Calculated properties

At the LAK level, Y5N3P2 (R-3m) (remark: doubtful: it includes the strain energy of another functional's geometry) shows a ΔH$_f$ of -1.6 eV atom⁻¹.

At the PET-MAD-S 1.6+D3(BJ) (machine-learned potential) level, SrPbCl$_4$ (P4/nmm, tetragonal) shows a ΔH$_f$ of -2.0 eV atom⁻¹.

At the r²SCAN+D3(BJ) level, MgSnSeTe (P$\bar{6}$m2, hexagonal) shows a ΔH$_f$ of -0.5 eV atom⁻¹.

At the PET-OMat-S (machine-learned potential) level, ZrGeSi (F222) shows a ΔH$_f$ of -0.5 eV atom⁻¹.